{"formula": "am-InGaZnO4", "case": "12 O atoms (those within 4 Å of the defect) at an O vacancy (charge 0; the missing O was bonded to 2 Ga and 1 Zn; nearest metals In at 2.1 Å, Zn at 2.1 Å, Ga at 2.2 Å, Ga at 2.9 Å and In at 3.2 Å)", "xc": "r2SCAN", "remark": "not checked against measurements; a learned potential made the glass", "mean O 1s ΔBE (initial state, same atoms, defective minus defect-free) [eV]": 0.15}
{"formula": "Rh", "sg": "Fm-3m", "case": "free-standing 2.2 nm thick (111) film, 10 atomic layers, 300 K, current along [1-21]", "xc": "PBEsol + non-self-consistent spin-orbit coupling on rescaled r²SCAN geometries", "remark": "not checked against measurements; functionals differ widely on its moments", "ballistic Landauer conductance per width [G₀/nm]": 52.0, "area-specific ballistic conductance G_bal/A [×10¹⁵ S/m²]": 1.84, "conductance per unit cross section relative to bulk in the ballistic limit": 0.810, "σ/σ_bulk in the constant relaxation time approximation with τ = τ_bulk": 0.656}
{"formula": "gas-phase reaction Sb(NEtMe)3 → SbH(NEtMe)2 + MeN=CHMe", "xc": "transition-state theory on CCSD(T)//PBE0-D3(BJ)", "remark": "not checked against measurements", "lg(k∞/s⁻¹) at T = 200 °C": -13.8, "lg(k∞/s⁻¹) at T = 300 °C": -9.0, "lg(k∞/s⁻¹) at T = 400 °C": -5.7}
{"formula": "Mo", "sg": "Im-3m, No. 229", "case": "exchange of a solute Al atom with a neighboring Mo vacancy, jump vector (0.5, 0.5, 0.5) in fractional coordinates, jump length 2.73 Å", "xc": "PBEsol", "remark": "not checked against measurements", "migration energy Em [eV]": 0.66}
{"formula": "bare Ru(0001)", "case": "MoO2Cl2 adsorbed on a full inhibitor layer of acetic acid (bound by AcOH → C2H3O2* + ½ H2; 7.6 per nm²), less one molecule per cell,, 1.57 nm² cell", "xc": "transition-state theory on rev-vdW-DF2//r²SCAN+rVV10", "remark": "not checked against measurements; the adsorbed precursor is ionized, so this holds only at about one per cell; with estimated vibrations", "Arrhenius activation energy of molecular desorption at 400 °C [eV]": 0.48, "log10 k_des (k_des in s⁻¹) for desorption of the intact molecule at 250 °C": 11.8, "log10 k_des (k_des in s⁻¹) for desorption of the intact molecule at 400 °C": 12.8}
{"formula": "4H-SiC", "case": "Cl_C–H_i center, 4H polytype, charge +1, spin 1/2, on the quasi-cubic site of C, about C1 symmetry, nucleus: H with 1 Si at 1.47 Å, part of the defect, 5.31 Å from the atom with the most spin", "xc": "r²SCAN on HSE06 geometries", "A_iso(¹H) [MHz]": 5.87, "electron–nuclear dipolar coupling A_dip of ¹H (A∥ = A_iso + 2A_dip) [MHz]": 0.29, "net unpaired spin inside the atomic Voronoi polyhedron [electrons]": 0.003}
{"formula": "Si2N2O", "sg": "Cmc21", "case": "Ti on Si's site, charge -2, spin 1, about C1 symmetry, nucleus: Si with 1 O at 1.64 Å and 3 N at 1.64 to 1.75 Å, 3.31 Å from the atom with the most spin", "xc": "r²SCAN on HSE06 geometries", "remark": "this charge is never the stable one; the ground state is unsure", "net unpaired spin inside the atomic Voronoi polyhedron [electrons]": 0.017}
{"formula": "freestanding (100)-oriented ZrO2 thin film 6 cation layers thick, cut from the ferroelectric orthorhombic Pca2_1 phase", "case": "polar axis along c, 1 H2O adsorbed on each surface per 26 Å² cell", "xc": "one-shot HSE06 on r²SCAN+rVV10 orbitals and geometries", "remark": "this method missed its lab check; sensitive to the arrangement of H; the k-mesh can miss a band edge", "E_vac − E_VBM(bulk) averaged over both surfaces [eV]": 7.92}
{"formula": "bare Co(0001)", "case": "O atom (bonded to H and C) of intact adsorbed acetic acid, coverage 1.19 per nm²", "xc": "PBEsol ΔSCF on r²SCAN+rVV10 geometries", "remark": "not checked against measurements", "XPS chemical shift of O 1s vs. O bonded to H and C in the free AcOH molecule, corrected by adding the adsorbate-free surface's work function [eV]": -1.42}
{"formula": "amorphous Al2O3 with 7.2 OH per nm²", "case": "reaction [C5H7O2]* + Mo(PhEt)2 → [C5H7O2]Mo(PhEt)* + PhEt (Mo(PhEt)2 = bis(ethylbenzene)molybdenum) at a full inhibitor layer of acetylacetone (enol) (bound by Hacac + OH* → C5H7O2* + H2O; 3.6 per nm²), less one molecule per cell,, 1.11 nm² cell", "xc": "HSE06-D3(BJ)//r²SCAN+rVV10", "remark": "not checked against measurements; a lower path may exist; from a constrained structure, not a true saddle; one patch of a glass that a learned potential made; the slab has a lower form", "ΔETS (vs. separated reactants) [eV]": 2.53}
{"formula": "free sheet of graphene", "case": "one impact of a neutral 35 eV Ar atom, incident along the normal, on a line that passes 1.10 Å from C at the top and 1.11 Å from C at the top, slab at 0 K", "xc": "r²SCAN molecular dynamics", "remark": "not checked against measurements; one trajectory, not a mean", "Ar kinetic energy after reflection [eV]": 1.53, "reflected Ar energy as a percentage of its incident energy [%]": 4.4, "outgoing angle of the reflected argon atom with respect to the surface normal [degrees]": 20, "scattering angle of reflected Ar relative to the incident direction [degrees]": 160}
{"formula": "H/Si0.5Ge0.5(100)-(2×1) at a coverage of one H on each dimer atom", "case": "etch step (*GeH)(*Si)2SiF + HF(g) + H2O(g) → (*GeH)(*Si)SiF2 + *SiH + H2O(g) (HF breaking the Si-Si back bond, with H2O as the proton's relay), 1.22 nm² surface cell, reaction at Si breaking its 2.36 Å bond, initial-state bond distances 1.62 Å (F), 2.35 Å (Si), 2.36 Å (Si) and 2.46 Å (Ge)", "xc": "r²SCAN+rVV10", "remark": "its k-points omit Γ, so the gap may be too wide; one random arrangement of the alloy", "highest occupied level of the slab relative to the vacuum level before reaction [eV]": -5.23, "lowest unoccupied orbital energy of the initial slab on the absolute vacuum scale [eV]": -3.62, "E_HOMO − E_vac of the slab (after the step, any gaseous product desorbed) [eV]": -5.37}
{"formula": "amorphous Ga-Zn-O with Ga:Zn = 5:1", "case": "O atom (bonded to 2 Ga and 1 Zn; to 3 Ga and 1 Zn without the defect; 2.51 Å from the defect) at an O vacancy holding two H (charge +2; as one H on metal and a hydroxyl; the missing O was bonded to 2 Ga and 2 Zn; nearest metals Ga at 1.8 Å, Zn at 2.2 Å, Ga at 2.3 Å, Zn at 2.5 Å and Ga at 3.2 Å)", "xc": "LAK on r²SCAN geometries", "remark": "such values missed their lab check; a learned potential made the glass", "C_Q(¹⁷O) [MHz]": 5.10}
{"formula": "gas-phase dissociation HfCpH → HfCp + H", "xc": "CCSD(T)//ωB97X-D3(BJ)", "remark": "not checked against measurements; a ground state's spin is unsure; a structure keeps a stray imaginary mode; spin-contaminated", "BDE at 0 K [eV]": 2.94}
{"formula": "OH-terminated α-cristobalite SiO2(101), 4.9 single SiOH/nm²", "case": "reaction O-H* + SiH2(NHtBu)2 → O-SiH2(NHtBu)* + tBuNH2 (first ligand exchange), periodic surface cell, 1.63 nm²", "xc": "transition-state theory on ωB97M-V//r²SCAN+rVV10", "remark": "r2SCAN+rVV10 missed its lab check on barriers", "log10[k(100 °C)/s⁻¹], starting from the adsorbed state": 6.9, "log10[k(200 °C)/s⁻¹], starting from the adsorbed state": 8.0, "log10[k(300 °C)/s⁻¹], starting from the adsorbed state": 8.8, "log10[k(400 °C)/s⁻¹], starting from the adsorbed state": 9.3}
{"formula": "o-HfO2", "sg": "Pca21, No. 29", "case": "H_i–O_i center, charge 0, spin 1/2, about C1 symmetry, nucleus: O with 1 O at 2.05 Å and 3 Hf at 2.09 to 2.22 Å, 2.05 Å from the atom with the most spin", "xc": "HSE06", "remark": "this charge is never the stable one; the electron may be partly the host's own", "¹⁷O A_iso [MHz]": -65.0, "¹⁷O dipolar hyperfine coupling T (A∥ = a_iso + 2T) [MHz]": -69.0, "¹⁷O quadrupole coupling constant [MHz]": -5.53, "asymmetry parameter η": 0.13, "net unpaired spin inside the atomic Voronoi polyhedron [electrons]": 0.417, "s-orbital spin population in the atom's PAW sphere [electrons]": 0.011}